Computed values

amorphous HfO2 with 6.7 OH/nm², H2O adsorbed on a full inhibitor layer of butyltrihydroxysilane (bound by Si(nBu)(OH)3 + OH* → SiC4H11O3* + H2O; 4.2 per nm²), 1.19 nm² of surface per supercell by transition-state theory on ωB97M-V//r²SCAN+rVV10 (remark: r2SCAN+rVV10 missed its lab check on layers' densities and losses; one patch of a glass that a learned potential made; the reference surface relaxed to a lower form) => Arrhenius E_des for intact molecular desorption at 250 °C 0.74 eV, log10 of the rate coefficient for molecular desorption in s⁻¹ at 150 °C 7.5, log10 of the rate coefficient for molecular desorption in s⁻¹ at 250 °C 9.2, log10 of the rate coefficient for molecular desorption in s⁻¹ at 350 °C 10.4, log10 of the rate coefficient for molecular desorption in s⁻¹ at 450 °C 11.2